{"compound": "Mg2CdHgTe4", "space_group": "Cm", "system": "biaxial ε∥ = +1%, (010) plane", "method": "HSE06@PBE", "calculated min. direct gap [eV]": 1.524}